First-principles data

GaAl3N2P2 (Pm, #6) (under uniaxial strain of +4.5% in the [001] direction, other dimensions fixed) was studied in r²SCAN, where its mean nearest-neighbour distance equals 2.059 Å, its shortest P–X distance (X in the first shell) equals 2.307 Å and its longest center-to-vertex distance in the P coordination polyhedron equals 2.448 Å.

AuSiAs (R3m, #160) was studied in PET-MAD-S 1.6+D3(BJ) (machine-learned potential), where its average volume per atom equals 22 A^3/atom.